| compound | space group | theory | remark | result |
|---|---|---|---|---|
| Re2W | #191 | PBE | - | E_f 0.30 eV per atom |
| AlNaK2H5 | #12 | r2SCAN | - | E_f -0.29 eV per atom |
| olivine Mn2GeS4 | - | a study of an altermagnet's splitting in HSE06 (with r²SCAN+rVV10's k-mesh correction) | from a coarse k-mesh | average altermagnetic spin splitting (HSE06) 0.023 eV |
| NbKF3 | #221 | r2SCAN | - | site magnetic moment (max.) 1.51 μ_B; μ_0M 0.00 T; FM stabilisation energy against the most favourable competing order -99 meV per magnetic atom |